Calculated properties

Task: estimate the revPBE+D3 result for the Ca1 Cd1 O8 S2 (010) surface (#38) (3.5 Å thick film) (remark: doubtful: it includes the strain energy of another functional's geometry).
Answer: surface energy 0.55 J m-2

Q: What does PBE give for the Pb1 Pt1 (10-10) surface (#194) (14.9 Å thick film) (remark: doubtful: it includes the strain energy of another functional's geometry)?
A: The surface energy is 0.65 J m-2.

Task: estimate the PBE+D3 result for the O2 Si1 (010) surface (#9) (4.4 Å thick film) (remark: doubtful: it includes the strain energy of another functional's geometry).
Answer: surface energy 0.70 J m-2
Experimentally, O2 Si1 (phase not stated) has a mean surface energy of 0.307 J/m² (silica).

Task: estimate the PET-MAD-S 1.6 (machine-learned potential) result for the Ag1 Co1 O2 (11-20) surface (#166) (8.5 Å thick film).
Answer: surface energy 1.70 J m-2

Q: What does LDA give for the Al1 B3 N4 (11-20) surface (#156) (6.7 Å thick film) (remark: doubtful: it includes the strain energy of another functional's geometry)?
A: The surface energy is 1.64 J m-2.

Task: estimate the LDA result for the (110) surface of AgCuNiSn (F-43m) (8.9 Å film) (remark: doubtful: it includes the strain energy of another functional's geometry).
Answer: surface energy 1.35 J m-2

Task: estimate the PET-OMat-S (machine-learned potential) result for the Ge1 Ni1 Pt1 Si1 (010) surface (#11) (7.2 Å thick film).
Answer: surface energy 1.29 J m-2

Q: What does PBE give for the ordered In0.4Al0.6P0.8As0.2 (100) surface (#44) (6.0 Å thick film) (remark: doubtful: it includes the strain energy of another functional's geometry)?
A: The surface energy is 0.78 J m-2.

Q: What does PBE give for the Si1 Ti1 (010) surface (#65) (8.4 Å thick film)?
A: The surface energy is 1.17 J m-2.

Task: estimate the PBEsol result for the ordered W0.5Mo1.5N (100) surface (#44) (8.4 Å thick film) (remark: doubtful: it includes the strain energy of another functional's geometry).
Answer: surface energy 2.43 J m-2

Q: What does LDA give for the Al1 B1 N2 (11-20) surface (#156) (7.1 Å thick film) (remark: doubtful: it includes the strain energy of another functional's geometry)?
A: The surface energy is 1.42 J m-2.

Task: estimate the PBE result for the O2 Sn1 (100) surface (#87) (5.4 Å thick film).
Answer: surface energy 0.84 J m-2

Q: What does optB86b-vdW give for the O4 Pa1 Y1 (110) surface (#141) (7.5 Å thick film) (remark: doubtful: it includes the strain energy of another functional's geometry)?
A: The surface energy is 1.50 J m-2.

Q: What does PBEsol+D3(BJ) give for the ordered In0.75Ga0.25N (010) surface (#8) (7.0 Å thick film) (remark: doubtful: it includes the strain energy of another functional's geometry)?
A: The surface energy is 1.71 J m-2.

Q: What does PET-OMat-S (machine-learned potential) give for the C1 S1 Tl2 V1 (11-20) surface (#187) (6.8 Å thick film)?
A: The surface energy is 0.10 J m-2.

Q: What does PBEsol give for the (001) surface of TiWAl (Fmm2) (7.0 Å film)?
A: The surface energy is 2.34 J m-2.

Q: What does PBEsol give for the (11-20) surface of CdHgSTe (P3m1) (4.4 Å film)?
A: The surface energy is 0.14 J m-2.

Task: estimate the PET-OMat-S+D3(BJ) (machine-learned potential) result for the ordered Sc0.6In0.4N (100) surface (#12) (18.6 Å thick film).
Answer: surface energy 3.14 J m-2

Q: What does PBEsol give for the ordered Sr0.5Ca0.5TiO3 (100) surface (#121) (10.8 Å thick film)?
A: The surface energy is 1.01 J m-2.

Q: What does PBEsol give for the ordered Zr0.5Ti0.5Si2 (010) surface (#38) (5.4 Å thick film)?
A: The surface energy is 2.24 J m-2.

Task: estimate the SevenNet-0 (machine-learned potential) result for the Cd1 Mg2 (001) surface (#63) (7.6 Å thick film).
Answer: surface energy 0.51 J m-2

Task: estimate the AM05 result for the C1 Cd1 S1 Si1 (11-20) surface (#156) (5.0 Å thick film) (remark: doubtful: it includes the strain energy of another functional's geometry).
Answer: surface energy 0.85 J m-2

Q: What does r²SCAN give for the (001) surface of Cu3Al (Pmmn) (9.0 Å film) (remark: doubtful: it includes the strain energy of another functional's geometry)?
A: The surface energy is 1.48 J m-2.

Q: What does PBEsol give for the O4 Si1 Ti1 (110) surface (#44) (14.6 Å thick film)?
A: The surface energy is 1.29 J m-2.

Task: estimate the PBE result for the WC-type NbN (11-20) surface (#187) (7.4 Å thick film).
Answer: surface energy 2.87 J m-2

Task: estimate the r²SCAN result for the (100) surface of IrNiGe2 (Pmn21) (3.6 Å film) (remark: doubtful: it includes the strain energy of another functional's geometry).
Answer: surface energy 1.30 J m-2

Task: estimate the r²SCAN result for the Nb1 W1 (010) surface (#65) (11.4 Å thick film) (remark: doubtful: it includes the strain energy of another functional's geometry).
Answer: surface energy 2.82 J m-2

Q: What does MACE-MPA-0 (machine-learned potential) give for the (001) surface of Mg2LaNi (Cmcm) (4.1 Å film)?
A: The surface energy is 1.00 J m-2.

Task: estimate the PBE result for the ordered Hf0.5Ti0.5O2 (010) surface (#11) (7.7 Å thick film) (remark: doubtful: it includes the strain energy of another functional's geometry).
Answer: surface energy 0.49 J m-2

Task: estimate the MACE-MPA-0 (machine-learned potential) result for the Ni1 Si1 (010) surface (#59) (9.9 Å thick film) (remark: doubtful).
Answer: surface energy 1.66 J m-2

Q: What does WC give for the (111) surface of Mg3Sn (Pm-3m) (12.8 Å film) (remark: doubtful: it includes the strain energy of another functional's geometry)?
A: The surface energy is 0.59 J m-2.

Q: What does PBE give for the Ni1 Pt1 Ru2 (010) surface (#8) (8.0 Å thick film) (remark: doubtful: it includes the strain energy of another functional's geometry)?
A: The surface energy is 2.64 J m-2.